DFT results

PBEsol ΔSCF on r²SCAN+rVV10 geometries gives a C atom (bonded to H and 2 N; C-N 1.33 to 1.35 Å) of intact adsorbed 1,2,4-triazole on clean Cu(111) (adsorbed at a surface density of 1.14 × 10¹⁴ per cm²) (remark: not checked against measurements) a core-level C 1s binding-energy shift (relative to C bonded to H and 2 N in gaseous triazole, 1.32 and 1.36 Å from its heavy neighbours, after adding the adsorbate-free surface's work function) of -1.19 eV. HISS predicts that oxygen interstitial in melt-quenched amorphous InGaZnO₄ (270 K/ps) (mean over sites, EF = E_CBM, vs. ½O₂) (remark: a learned potential made the glass; not checked against measurements, and a related check on crystals missed) has an E_form, charge state 0 of 0.84 eV and an E_form, charge state -2 of -2.04 eV. PBEsol on HSE06 geometries predicts that the Ge-B pair (Ge_Si–B_Si) in low quartz (SiO₂) (charge 0, spin 1/2, about C1 symmetry, nucleus: Si with 4 O at 1.61 to 1.62 Å, 3.33 Å from the atom with the most spin) has a spin-up minus spin-down electron count in the atom's Voronoi cell of 0.000 electrons. CCSD(T)//PBE0-D3(BJ) predicts that the gas-phase reaction Ta(CH3)3Cl2 → Ta(CH3)Cl2 + C2H6 (remark: not checked against measurements; a ground state's spin is unsure) has a ΔH_298K of reaction of 165.1 kJ mol⁻¹. LAK on r²SCAN geometries predicts that a Zn atom (neighbours O at 1.95, 1.97, 2.03 and 2.12 Å; H at 2.11 Å; nearest metal Zn at 2.91 Å; 2.11 Å from the defect) at interstitial H (charge 0; as H on metal; nearest metals Zn at 1.8 Å, Zn at 1.8 Å, Zn at 2.1 Å, Zn at 2.4 Å and Ga at 3.0 Å) in a-InGaZnO (In:Ga:Zn = 1:3:6) (remark: a learned potential made the glass; the structure isn't a minimum in HSE06; the isotropic part lacks core polarization; this form is never the stable one in HSE06) has a ⁶⁷Zn Fermi contact coupling constant of -8.9 MHz, a principal ⁶⁷Zn hyperfine coupling constant of smallest magnitude of -5.9 MHz, a ⁶⁷Zn hyperfine coupling Ayy (intermediate-magnitude principal value) of -9.4 MHz and a principal value of A(⁶⁷Zn) with the largest magnitude of -11.3 MHz. harmonic transition-state theory on r²SCAN+rVV10//rev-vdW-DF2 predicts that the reaction Al(CH3)2Cl* + TaCl5* → Al(CH3)2Cl2* + TaCl4* on Al-terminated Al3Ta(110) (remark: the same calculation in rev-vdW-DF2 missed its lab check on barriers; further bonds break past the saddle) has a log10(kf/s⁻¹) at 200 °C, per site at unit coverages of 4.6, a log10(kf/s⁻¹) at 300 °C, per site at unit coverages of 6.1 and a log10(kf/s⁻¹) at 400 °C, per site at unit coverages of 7.1. CCSD(T)//ωB97X-D3(BJ) predicts that the gas-phase ion-pair formation e⁻ + nBuNH2 → nBu⁺ (rearranged) + NH2⁻ + e⁻ (parent molecule: butylamine) (remark: not checked against measurements) has a thermodynamic energy threshold E_thr at 0 K of 10.00 eV. RPBE predicts that the coincidence interface of Ir(111) with Si-terminated 3C-SiC(111) (matched at 4:3 surface cells, rotated by 30°, SiC strained by 1.9% and 1.9%) (remark: not checked against measurements; an idealized interface) has a Wcl inside Ir (interfacial Ir layer stays attached) of 3.54 J/m^2. DFT (PBEsol) gives polar orthorhombic (Pca21) HfO₂ with 12.5% Ce on the cation sites, the dopants clustered on neighbouring sites (Hf₂₈Ce₄O₆₄ cell at its equilibrium lattice parameters) (remark: not checked against measurements) a Hill bulk modulus, BH of 214 GPa and a Hill shear modulus, GH of 103 GPa. CCSD(T)//ωB97X-D3(BJ) predicts that gaseous SiH2(vinyl) (name: dihydrido(vinyl)silicon) (remark: not checked against measurements) has a vertical ionization energy of 7.87 eV, an adiabatic ionization energy of 7.17 eV, an EA_v of 0.84 eV, an adiabatic electron affinity (AEA) of 1.33 eV and a VDE (anion) of 1.79 eV. RPBE + transition-state theory with a kT/h prefactor gives an O vacancy near the interface between amorphous SiO₂ and monolayer MoS₂, SiO₂ on top (2.5 Å into the amorphous SiO2 from interface 1, total charge 0, reaction: Si-Si + H2O → Si-OH + H-Si) (remark: one path at one site in one model; the reactants have a lower arrangement; not checked against measurements) a log10 kf (kf in s⁻¹, ZPE-corrected) at 125 °C of 0.8 and a log10 kf (kf in s⁻¹, ZPE-corrected) at 400 °C of 6.0. r²SCAN+rVV10//rev-vdW-DF2 gives Al(C2H5)Cp adsorbed on Al/Rh-terminated RhAl(110) (remark: the same calculation in rev-vdW-DF2 missed its lab check) an E_form (ref. Al(s), CH₄(g), H₂(g)) of 5.20 eV.